Simulation summary

AlCdSbTe (Pmn21, #31), temperature: 300 / r2SCAN+rVV10 / κph ∥ c (300 K, BTE, r2SCAN) 5.15 W m⁻¹ K⁻¹
HfRb2Te3O12 (R-3m, #166), temperature: 300 / r²SCAN / κph ∥ c (300 K, BTE, r2SCAN) 1.86 W m⁻¹ K⁻¹
Al2MgSiN4 (Pmn21, #31), temperature: 300 / r2SCAN+rVV10 / κph ∥ c (300 K, BTE, r2SCAN) 109.76 W m⁻¹ K⁻¹
ordered Ga0.75Al0.25N (Pmn21, #31), temperature: 300 / r²SCAN / κph ∥ c (300 K, BTE, r2SCAN) 134.25 W m⁻¹ K⁻¹
AlCd2AgS4 (I-42m, #121) / r²SCAN / κph ∥ c (300 K, BTE, r2SCAN) 2.10 W m⁻¹ K⁻¹
Cd2MgTe3 (Imm2, #44), temperature: 300 / r2SCAN+rVV10 / κph ∥ c (300 K, BTE, r2SCAN) 4.31 W m⁻¹ K⁻¹
zinc-blende MgTe, temperature: 300 / r²SCAN / κph ∥ c (300 K, BTE, r2SCAN) 18.07 W m⁻¹ K⁻¹
ZnMg2S3 (Cmc21, #36), temperature: 300 / r2SCAN+rVV10 / κph ∥ c (300 K, BTE, r2SCAN) 15.50 W m⁻¹ K⁻¹
Ga2Mg2BaN4 (P4/m, #83), temperature: 300, grain: 20 / r²SCAN / κph ∥ c (300 K, BTE, r2SCAN) 12.32 W m⁻¹ K⁻¹
BaNiO3 (P63cm), temperature: 300, grain: 20 / r²SCAN / κph ∥ c (300 K, BTE, r2SCAN) 39.34 W m⁻¹ K⁻¹
ZnCu2SiTe2S2 (Fmm2, #42), temperature: 300 / r²SCAN / κph ∥ c (300 K, BTE, r2SCAN) 4.06 W m⁻¹ K⁻¹
Ga3In2As3S3 (P31m, #157), temperature: 300 / r²SCAN / κph ∥ c (300 K, BTE, r2SCAN) 9.68 W m⁻¹ K⁻¹
Ga4CdAs4S (Cm, #8), temperature: 300 / r²SCAN / κph ∥ c (300 K, BTE, r2SCAN) 10.30 W m⁻¹ K⁻¹
Al2GaP3 (Imm2, #44), temperature: 300, grain: 20 / r²SCAN / κph ∥ c (300 K, BTE, r2SCAN) 41.18 W m⁻¹ K⁻¹
MoYN2 (P-1, #2), temperature: 300 / r²SCAN / κph ∥ c (300 K, BTE, r2SCAN) 15.42 W m⁻¹ K⁻¹
wurtzite GaP (P63mc, #186), temperature: 300, grain: 1 / r²SCAN / κph ∥ c (300 K, BTE, r2SCAN) 103.81 W m⁻¹ K⁻¹ [measured: GaP (F-43m): thermal conductivity = 110 W/(m K) (298 K, undoped)]
BeAl2SiN4 (Pc), temperature: 300 / r²SCAN / κph ∥ c (300 K, BTE, r2SCAN) 121.00 W m⁻¹ K⁻¹